First-principles data

Formula & Space group & System & Functional & Remark & Result \\
\hline
S₃SeSn₂ & No. 2 & 2D form, 1 layer & rVV10 & - & electron affinity χ 5.5 eV \\
TiIrO₄ (titanium iridium oxide) & No. 31 & Ir_Ti⁰ center, 48-atom cell & PBEsol & - & near-Fermi-level density of states (DOS, window half-width ≈ 0.4 eV) 0.326 states/eV per atom \\
Ta3Fe & Pm-3n & neutral Ta-on-Fe antisite, 32-atom cell, Fe-rich & PBEsol & - & ΔE_f 1.1 eV \\
WMn₂Si (tungsten manganese silicide) & No. 225 & (110) surface, 10.1 Å film & PBEsol & - & mean nearest-neighbour distance 2.453 Å; extent of the slab's atomic coordinates along the surface normal 8.278 Å; shortest nearest-neighbor distance 2.418 Å \\
Mn-Fe-Co-Ni compound MnFeCoNi & No. 156 & (112̄0) surface, 6.1 Å film & PBEsol & doubtful: the cells may differ in a second way, such as a distortion that only some of them made, so their differences needn't come from the stated change & net spin moment 1.7 μ_B/atom \\
CrPd₁₄Te (chromium palladium telluride) & No. 123 & Cr_Pd⁰ center (site 4 of 5), 32-atom cell & HISS & - & cell spin magnetic moment 9.251 Bohr magnetons; largest local magnetic moment (spin contribution) 3.679 Bohr magnetons \\
As₄GaIn₆P₃ & No. 160 & Ge_In center (site 3 of 6), 16.7% Ge & PBEsol & - & theoretical occupied-unoccupied gap 0.000 eV \\
ZrVAt6 & P-31m & neutral Zr interstitial, 24-atom cell, from the pure elements & rev-vdW-DF2 & - & ΔE_f 0.8 eV \\
CdHgSSe & P3m1 & Al substituting for Hg (next to 1 S and 3 Se), 12.5% Al & PBEsol & - & theoretical occupied-unoccupied gap 0.000 eV \\
Mg-Pd-Ga compound MgPd₅Ga & No. 123 & - & PBEsol & - & near-Fermi-level density of states (DOS, window half-width ≈ 0.4 eV) 0.727 states/eV per atom \\
Sr3AlGaAs4 & C2 & - & r2SCAN0 & - & theoretical bandgap energy 2.5 eV \\
BrCaO & No. 12 & 2D form, 1 layer & rVV10 & doubtful & CBM effective mass 0.89 m₀ \\
PtBiSb (platinum bismuth antimonide) & No. 198 & Sb_Bi⁰ center, 24-atom cell, from the pure elements & r2SCAN+D3(BJ)-ATM+SOC & doubtful: it includes the strain energy of another functional's geometry & ΔE_f -0.4 eV \\
corundum-type V2O3 & R-3c & Hf substituting for V, 1 in 16 & PBEsol & - & near-Fermi-level density of states (DOS, window half-width ≈ 0.4 eV) 0.555 states/eV per atom; spin polarization around the Fermi energy 26.84 %; cell spin magnetic moment 16.09 Bohr magnetons; largest local magnetic moment (spin contribution) 1.042 Bohr magnetons \\
Mg₄SnSb (magnesium tin antimonide) & No. 123 & V_Sb⁰ center, 48-atom cell, from the pure elements & MS-PBEl & doubtful: it includes the strain energy of another functional's geometry & ΔE_f 1.1 eV \\
ClH₂LiO & No. 51 & N_O center, 1 in 8 & BLYP & doubtful: it includes the strain energy of another functional's geometry & ΔE_sub 4.5 eV \\